{"formula": "CrKGeS₃", "sg": "P2₁/m", "xc": "r2SCAN", "μ_0M [T]": 0.26}